First-principles data

* MgTe, (010)-oriented film, about 14 Å thick, with Se for the outermost Te: HSE06 IP 6.1 eV
* HfNbMn2 [Fm-3m], neutral Hf vacancy, 32-atom cell: PBEsol density of electronic states g(E) within roughly 0.4 eV on either side of the Fermi level 0.949 states/eV per atom, spin polarisation near the Fermi level -35.97 %, total spin moment per cell 8.806 μB, largest single-site spin moment (m$_{max}$) 0.916 μB
* Pt5Ni3 [P4/mmm], Zn substituting for Ni (site 1 of 2), 16.7% Zn: PBEsol (remark: doubtful) total spin moment per cell 5.751 μB
* FrK$_{2}$CrO$_{4}$ [#121], (100) facet, 9.6 Å film: HSE06 net spin moment 0.1 Bohr magnetons per atom